Computed values

[HISS] ordered Cd₀.₂₅Hg₀.₇₅S₀.₅Te₀.₅ (space group R3m, no. 160), (112̄0) surface, 6.6 Å thick: calculated band gap Eg = 1.9 eV
[DFT-PBEsol] Zr2Sn2FeCo (space group P4212): calculated band gap Eg = 0.0 eV
[optPBE-vdW] Cs5 F4 H1 (space group I4/m, no. 87), (110) surface, 6.7 Å thick: calculated band gap Eg = 1.9 eV
[HSE12s] Ag1 Al1 Y1 (space group P6̄m2, no. 187), (112̄0) surface, 4.6 Å thick: calculated band gap Eg = 0.0 eV
[DFT (LDA)] Al1 C2 Hf4 Se1 (space group P6̄m2, no. 187), (112̄0) surface, 5.0 Å thick: calculated band gap Eg = 0.0 eV
[WC] Cr1 Mn2 Si1 (space group P4/mmm, no. 123), (110) surface, 7.9 Å thick (remark: doubtful): calculated band gap Eg = 0.0 eV
[HISS] La2 Mg4 Pd1 Pt1 (space group Amm2, no. 38), (010) surface, 6.4 Å thick: calculated band gap Eg = 0.0 eV
[DFT (LDA)] Al2 As3 In1 (space group Cm, no. 8): calculated band gap Eg = 0.9 eV
[DFT-r2SCAN] Al1 Ca1 In1 Mg5 (space group C2/c, no. 15): calculated band gap Eg = 0.0 eV
[DFT-PBEsol] Ta2NbMo5 (space group I4/mmm), (100) surface, 4.5 Å film: calculated band gap Eg = 0.0 eV
[DFT-HSE06] Au1 Ba1 Mg2 Zn1 (space group I4mm, no. 107), (100) surface, 4.5 Å thick: calculated band gap Eg = 0.0 eV
[WC] PtInGa (space group F-43m): calculated band gap Eg = 0.0 eV
[HSE12s] orthorhombic BeSiN2 (space group Pna21), (010) surface, 8.6 Å film: calculated band gap Eg = 4.9 eV
[HISS] Lu2 Mg3 N3 O3 Sc1 (space group C2/m, no. 12): calculated band gap Eg = 2.6 eV
[DFT-r2SCAN] Cd5ZnS4TeSe (space group Pm): calculated band gap Eg = 0.8 eV
[DFT-HSE06] Ag1 Br1 O2 Sr2 (space group R3̄m, no. 166), (112̄0) surface, 6.0 Å thick: calculated band gap Eg = 3.1 eV